formula & system & theory & remark & mean ICOHP per S–Mo bond, added S with 5 Mo neighbours [eV] & ICOBI_avg (S–Mo) for added S with 5 S–Mo bonds \\
\hline
Mo(100) slab, initially bare, with S surface coverage of 7.6 atoms per square nanometre & 0.79 nm² surface cell & r²SCAN+rVV10 & from a provisional projection; r2SCAN+rVV10's magnetism here may be an artefact & -2.45 & 0.38 \\